Calculated properties

With ωB97X-D3(BJ), we obtain for an intermediate of the gas-phase ligand exchange MnCp2 + AlH3 → MnHCp + AlH2Cp (sextet, with both the old and the new bonds) a r(Al–C) for the bond made in the reaction of 2.13 Å and an Al-C Mayer bond order (bond formed by the reaction) of 0.69.

With ωB97X-D3(BJ), we obtain for the saddle point for the gas-phase TaH(CH$_{3}$)$_{2}$Cl$_{2}$ + AlH$_{3}$ → TaH$_{2}$(CH$_{3}$)Cl$_{2}$ + AlH$_{2}$(CH$_{3}$) ligand-exchange reaction (2-step reaction in the singlet state, step 2) a r(Al–C) for the bond made in the reaction of 2.05 Å and an Al-C Mayer bond order (bond formed by the reaction) of 0.72.

Calculations on the saddle point for the gas-phase Al(CH$_{3}$)$_{2}$Cl + SiCl(CH$_{3}$)$_{3}$ → Al(CH$_{3}$)Cl$_{2}$ + Si(CH$_{3}$)$_{4}$ ligand-exchange reaction (on the singlet potential energy surface) with ωB97X-D3(BJ) yield an Al···C separation in the bond undergoing cleavage of 2.02 Å, a bond order (Mayer) of the Al–C bond undergoing cleavage of 0.78, a Si···Cl separation in the bond undergoing cleavage of 2.55 Å, a bond order (Mayer) of the Si–Cl bond undergoing cleavage of 0.44, a bond-forming Al···Cl distance of 2.22 Å and a MBO of the forming Al–Cl bond of 0.74.

With ωB97X-D3(BJ), we obtain for the activated complex in the gas-phase protolytic reaction between Al(CH$_{3}$)(OH)$_{2}$ and H$_{2}$O that yields Al(OH)$_{3}$ and CH$_{4}$ (on the singlet potential energy surface) an Al···C separation in the bond undergoing cleavage of 2.11 Å, a bond order (Mayer) of the Al–C bond undergoing cleavage of 0.69, a H···O separation in the bond undergoing cleavage of 1.19 Å, a bond order (Mayer) of the H–O bond undergoing cleavage of 0.48, a bond-forming Al···O distance of 1.86 Å and a MBO of the forming Al–O bond of 0.69.

With ωB97X-D3(BJ), we obtain for the product complex of the gas-phase ligand exchange PtH2(CH3)Cp + AlH3 → PtH3Cp + AlH2(CH3) (singlet) a r(Al–C) for the bond made in the reaction of 1.96 Å and an Al-C Mayer bond order (bond formed by the reaction) of 1.07.